Computed values

a Ge-centred dangling bond with Si₂Ge back-bonds near the SiO2/Si0.75Ge0.25(001) interface with Si0.75Ge0.25 at its own relaxed lattice constant (0.9 Å into the Si0.75Ge0.25 from interface 1, total charge 0, reaction: Ge• + HCl → Ge-Cl + H) was studied in HISS (remark: one path at one site in one model; the released atom ends up bonded, not free; an end point may not be fully relaxed; more than one step, with one saddle converged; not checked against measurements), where its energy of the transition state with respect to the neutral dangling bond plus free HCl equals 1.46 eV. Within RPBE, an As DB (backed by 2 Ga + 1 In) near the Al2O3/In0.5Ga0.5As(110) interface (1.0 Å into the In0.5Ga0.5As from interface 1, the upper (110) face of In0.5Ga0.5As against Al2O3, total charge 0, reaction: among the atoms of As• + HCl, a step that breaks As-Ga, Al-O, Al-O, Al-O, Al-Cl and O-H and forms As-Cl, Ga-O, Al-O, Al-H, O-Al, Al-O and Al-H) (remark: one path at one site in one model; a more direct path may be much lower; may include a change elsewhere in the stack; not checked against measurements) is found to have an energy of the transition state with respect to the neutral dangling bond plus free HCl of 3.28 eV. Within HISS, a Ge dangling bond backed by two O and one Ge near the GeO2/Ge(001) interface (model 2) (1.1 Å into the amorphous GeO2 from interface 1, total charge 0, reaction: Ge• + HCl → Ge-Cl + H) (remark: one path at one site in one model; the released atom ends up bonded, not free; may include a change elsewhere in the stack; not checked against measurements) is found to have an energy of the transition state with respect to the neutral dangling bond plus free HCl of 0.71 eV. a Ge-centred dangling bond with Si₂Ge back-bonds near the SiO2/Si0.5Ge0.5(001) interface with Si0.5Ge0.5 at its own relaxed lattice constant (0.5 Å into the Si0.5Ge0.5 from interface 2, total charge 0, reaction: Ge• + HCl → Ge-Cl + H) was studied in r2SCAN meta-GGA (remark: one path at one site in one model; a route with other bond changes is lower; the released atom ends up bonded, not free; not checked against measurements), where its energy of the transition state with respect to the neutral dangling bond plus free HCl equals 1.07 eV.